Computed values

Formula; Space group; Case; Method; Remark; Result
orthorhombic Bi2Se3; Pnma; n-type carriers; r2SCAN+SOC; The undoped crystal's own electrons and holes change the coefficient by 10 μV/K or more up to 10¹⁹ per cm³ at 900 K, and the second set's often at heavier doping and lower temperature too. Those values hang on the gap, and on giving electrons and holes the same relaxation time. r2SCAN usually makes a gap too narrow. HSE06 gives these bands a gap of 0.99 eV; "Seebeck coefficient at room temperature and a carrier concentration of 1e+18 cm⁻³ -492 μV K⁻¹; Seebeck coefficient at room temperature and a carrier concentration of 1e+19 cm⁻³ -295 μV K⁻¹; Seebeck coefficient at room temperature and a carrier concentration of 1e+20 cm⁻³ -116 μV K⁻¹; Seebeck coefficient at room temperature and a carrier concentration of 1e+21 cm⁻³ -34 μV K⁻¹"
Sr3Se2S; P-3m1; electrons; HSE06+SOC; -; "maximum PF/τ at room temperature 10 ×10¹⁰ W/(m K² s); maximum PF/τ at 600 K 29 ×10¹⁰ W/(m K² s); maximum PF/τ at 900 K 52 ×10¹⁰ W/(m K² s)"
SrNi2P4; Fddd; -; r²SCAN; -; "average vibrational frequency of the strontium atoms 108 1/cm; average vibrational frequency of the nickel atoms 192 1/cm; average vibrational frequency of the phosphorus atoms 302 1/cm"
CdC7H2O6·3H2O; P1; -; r²SCAN; -; "powder SHG coefficient 1.57 pm/V; d_max for E(2ω) ∥ E(ω) 3.50 pm/V; Miller δ 0.265 pm/V"